First-principles data

compound, space group, system, theory, surface formation energy [J/m^2]
TiCoPt, Cmcm, (111) surface, DFT (r2SCAN), 2.13
InZnAgTe₃ (130), C222₁, -, r²SCAN+rVV10, 0.40
Al₃Nd₂Si (102), Pmm2, -, DFT (r2SCAN), 1.16
GaHf₄N₂ (101̄3), P6₃/mmc, -, DFT (r2SCAN), 2.02
In₂Ir (111), Fm3̄m, -, DFT (r2SCAN), 0.93
Cu₂RbS₃ (111), Cmcm, -, DFT (r2SCAN), 0.31
GaNb₄C₂ (101̄1), P6₃/mmc, -, DFT (r2SCAN), 2.32
SnMg₂S₄ (100), Pnma, -, DFT (r2SCAN), 0.45